{"formula": "amorphous-phase InGaZnO4", "case": "O atom (neighbours Ga at 1.86 Å (which has 4 O), Ga at 1.88 Å (4 O), In at 2.20 Å (5 O); 2.41 Å from the defect) at an O vacancy (charge +2; the missing O was bonded to 2 Ga and 1 Zn; nearest metals Ga at 1.6 Å, Zn at 1.9 Å, Zn at 2.5 Å, Ga at 2.8 Å and Zn at 3.1 Å)", "xc": "r²SCAN with half a core hole", "remark": "such values missed their lab check; a learned potential made the glass; includes a lasting rearrangement of the glass", "shift of the onset of the O K-edge absorption (relative to the same atom without the defect) [eV]": 0.95, "shift of the centroid of the O K-edge absorption (relative to the same atom without the defect) [eV]": 0.45}